First-principles data

Hf2 Se4 Te2 Ti1, neutral point defect V_Se (site 2 of 4) in a sheet, 27-atom host supercell by PBEsol (remark: doubtful) => work function φ 4.8 eV